With PBEsol, we obtain for monoclinic Ti$_4$B$_2$N (C2/m) a B$_0$ of 202 GPa.

Calculations on Ba3SrZn2Ir2O12 (Pn-3m) with r²SCAN yield a B$_0$ of 143 GPa.

With r²SCAN, we obtain for hexagonal YNi$_2$Al$_3$ (P6/mmm) a B$_0$ of 123 GPa.

With r²SCAN, we obtain for hexagonal Ni$_2$Mo$_3$N$_6$ (P6$_3$/mcm) a B$_0$ of 234 GPa.

Calculations on orthorhombic MgB$_2$C$_2$ (Pnnm) with r²SCAN yield a B$_0$ of 147 GPa.

Calculations on hexagonal ScPdB (P-62m) with r²SCAN yield a B$_0$ of 155 GPa.

With r²SCAN, we obtain for tetragonal RuOs$_2$O$_6$ (P4$_2$/mnm) a B$_0$ of 290 GPa.

With PBEsol, we obtain for Na2Cd2OTe2 (I4/mmm) a B$_0$ of 42 GPa.

Calculations on tetragonal Mo$_2$MnB$_2$ (P4/mbm) with r²SCAN yield a B$_0$ of 277 GPa.

Calculations on trigonal BaMg$_5$Bi$_4$ (P-3m1) with r2SCAN+rVV10 yield a B$_0$ of 39 GPa.

With r²SCAN, we obtain for rhombohedral CrGa (R-3m) a B$_0$ of 85 GPa.

With r²SCAN, we obtain for orthorhombic Nb$_2$VS$_4$ (Pmma) a B$_0$ of 103 GPa.